Compound  Case  Functional  Remark  Result
cleavage of the Si–N bond in the silicon nitride model cluster Si(NH2)3-NH2 by aqueous OH⁻ in the presence of N(CH3)4⁺  3 further explicit waters, etchant at 1 mol/L, its parts already together, associative path  PBE0-D3(BJ)/SMD//B3LYP-D4  this method missed its lab check  free energy of the pre-reaction complex with respect to the isolated reactants at 25 °C 19.8 kJ/mol; ΔG‡(TS1) vs. separated reactants (Si–O formation, 25 °C) 68.1 kJ/mol; free energy of intermediate 1 (adduct) at 25 °C with respect to the separated reactants 42.5 kJ/mol; G_rel of intermediate 2 (adduct, 25 °C, reference: reactants at infinite separation) 17.5 kJ/mol; ΔG(separated reactants → Si-N cleavage TS3) at 25 °C 18.4 kJ/mol; ΔG of the product complex vs. separated reactants (25 °C) -39.6 kJ/mol
Si-Si bond oxidation by HOCl in water (silicon cluster model Si(OH)3-SiH3)  3 further explicit waters, etchant at 1 mol/L, one-step oxidation  r2SCAN-D4/SMD//B3LYP-D4  this method missed its lab check  free energy of the pre-reaction complex with respect to the isolated reactants at 25 °C 17.1 kJ/mol; Gibbs energy of the transition state relative to the separated reactants (2 Si-O bonds form, Si-Si breaks, O-Cl breaks and 3 H transfers, 25 °C) 58.9 kJ/mol; ΔG of the product complex vs. separated reactants (25 °C) -470.7 kJ/mol
aqueous oxidation of the Si-Si bond of SiH(GeH3)2-SiH3 (a cluster model of SiGe) by peracetic acid  3 further explicit waters, etchant at 1 mol/L, one-step oxidation  ωB97M-V/C-PCM//B3LYP-D4  this method missed its lab check  free energy of the pre-reaction complex with respect to the isolated reactants at 25 °C 36.6 kJ/mol; Gibbs energy of the transition state relative to the separated reactants (2 Si-O bonds form, Si-Si breaks, O-O breaks and 2 H transfers, 25 °C) 126.8 kJ/mol; ΔG of the product complex vs. separated reactants (25 °C) -450.6 kJ/mol
Zr(OH)3-OSi(OH)3 + HF2⁻ reaction in water (Zr–O bond breaking, Zr silicate cluster model)  3 further explicit waters, etchant at 1 mol/L, a path on which the metal first binds the new group  LC-ωPBE-D3(BJ)/SMD//B3LYP-D4  this method missed its lab check; includes the metal's uptake of water; the metal may hold too few waters; forms with a further bridge, which can be much lower, were left out  free energy of the pre-reaction complex with respect to the isolated reactants at 25 °C -41.0 kJ/mol; ΔG‡(TS1) vs. separated reactants (Zr–F formation, 25 °C) -8.7 kJ/mol; Gibbs free energy of the first intermediate (bond intact, new non-water ligand on the metal) relative to the separated reactants at 25 °C -78.9 kJ/mol; free energy of the second transition state (formation of the Zr–F bond) relative to the isolated reactants at 25 °C -39.4 kJ/mol; relative Gibbs energy ΔG of INT2 (bond uncleaved, incoming non-water group bound to the metal, 25 °C, separated reactants as zero) -100.6 kJ/mol; free energy at 25 °C of the third activated complex (2 hydrogen transfers) with the separated reactants taken as zero -62.4 kJ/mol
aqueous cleavage of the Si-N bond of Si(NH2)3-NHSiH3 (a cluster model of silicon nitride) by NH2OH (by its O)  3 further explicit waters, etchant at 1 mol/L, associative path  PBE0-D3(BJ)/SMD//B3LYP-D4  this method missed its lab check  free energy of the pre-reaction complex with respect to the isolated reactants at 25 °C 7.9 kJ/mol; ΔG at 25 °C from the separated reactants to the first transition state (Si–O bond formation with hydrogen transfer) 63.6 kJ/mol; free energy of intermediate 1 (adduct) at 25 °C with respect to the separated reactants 0.8 kJ/mol; G_rel of intermediate 2 (adduct, 25 °C, reference: reactants at infinite separation) 49.4 kJ/mol; Gibbs energy ΔG at 25 °C of transition state 3 (silicon–nitrogen bond cleavage accompanied by hydrogen transfer) referenced to infinitely separated reactants 56.2 kJ/mol; ΔG of the product complex vs. separated reactants (25 °C) -24.9 kJ/mol
the aqueous cleavage of the Si-Si bond of Si(BH3⁻)(SiH3)(OH)-SiH3 (a cluster model of silicon with boron) by F⁻  3 further explicit waters, etchant at 1 mol/L, direct path with no adduct  DLPNO-CCSD(T)/CBS//B3LYP-D4 plus ωB97M-V/SMD solvation  this method missed its lab check; continuum solvation is poor at so high a charge  free energy of the pre-reaction complex with respect to the isolated reactants at 25 °C 25.3 kJ/mol; TS1 Gibbs energy minus the sum of the isolated reactant Gibbs energies (Si-F formation, Si-Si scission, T = 25 °C) 89.1 kJ/mol; intermediate free energy referenced to the free reactants (bond broken, entering group bonded to the centre, 25 °C) 56.9 kJ/mol; Gibbs free energy of the second transition state (H transfer) relative to the separated reactants at 25 °C 68.5 kJ/mol; ΔG of the product complex vs. separated reactants (25 °C) -34.2 kJ/mol
the aqueous cleavage of the Si-C bond of Si(OSiH3)(OH)2-CH3 (a cluster model of a low-k organosilicate) by HF  3 further explicit waters, etchant at 1 mol/L, associative path  ωB97M-V/SMD//B3LYP-D4  this method missed its lab check  free energy of the pre-reaction complex with respect to the isolated reactants at 25 °C 18.7 kJ/mol; Gibbs free energy of the first transition state (Si-F bond formation and 4 H transfers) relative to the separated reactants at 25 °C 113.6 kJ/mol; Gibbs free energy of the intermediate (adduct) relative to the separated reactants at 25 °C 43.2 kJ/mol; Gibbs energy at 25 °C of the second activated complex (Si–C bond scission and 3 hydrogen transfers) taking the separated reactants as zero 162.5 kJ/mol; ΔG of the product complex vs. separated reactants (25 °C) -95.0 kJ/mol
aqueous oxidation of the Si-Si bond of SiH2(OH)-Si(SiH3)(GeH3)2 (a cluster model of SiGe) by HO2⁻  3 further explicit waters, etchant at 1 mol/L, multistep oxidation  ωB97M-V/SMD//B3LYP-D4  this method missed its lab check  free energy of the pre-reaction complex with respect to the isolated reactants at 25 °C -5.8 kJ/mol; ΔG‡(TS1) vs. separated reactants (Si–O formation, 25 °C) 21.1 kJ/mol; Gibbs free energy of the intermediate (adduct) relative to the separated reactants at 25 °C -4.8 kJ/mol; TS2 free energy relative to the sum of the isolated reactants (Si-O forms as Si-Si and O-O break with H transfer, T = 25 °C) 22.1 kJ/mol; ΔG of the product complex vs. separated reactants (25 °C) -514.4 kJ/mol